When orthorhombic Ni2Pd3PtSi3 [Amm2] (under uniaxial strain of -2% in the [001] direction) is calculated with DFT (PBEsol), the longest distance from Pt to its first shell of neighbours is 2.418 Å and the mean transverse strain is 0.828 %. We ran DFT (PBEsol) on Pt4GeSi3 [Pm] (+0.5% uniaxial strain along [010]) and found that its longest distance from Pt to its first shell of neighbours is 2.979 Å and its mean transverse strain is -0.197 %. We ran DFT (PBEsol) on orthorhombic IrPtSi2 [Pmn21] and found that its longest distance from Pt to its first shell of neighbours is 2.982 Å. When monoclinic Al8Cd2PtNi [P2/m] ((001) in-plane biaxial strain of -0.75%) is calculated with DFT (PBEsol), the longest distance from Pt to its first shell of neighbours is 2.578 Å and the strain normal to the (001) plane is 0.649 %. When orthorhombic NiPtFeMn [Pmmm] (under uniaxial strain of -1.5% in the [001] direction) is calculated with DFT (PBEsol), the longest distance from Pt to its first shell of neighbours is 2.596 Å and the mean transverse strain is 0.588 %. When orthorhombic ordered PtGe0.5Si0.5 [Pmc21] is calculated with DFT (PBE), the longest distance from Pt to its first shell of neighbours is 2.991 Å. We ran DFT (PBE) on monoclinic Ni3PtGe2Si2 [Pm] (external pressure of 6 GPa) and found that its longest distance from Pt to its first shell of neighbours is 2.863 Å and its change in volume is -3.632 %. When monoclinic Ni2PdPtGe4 [Pm] ((001) in-plane biaxial strain of +1%) is calculated with r2SCAN meta-GGA, the longest distance from Pt to its first shell of neighbours is 2.923 Å and the strain normal to the (001) plane is -1.071 %.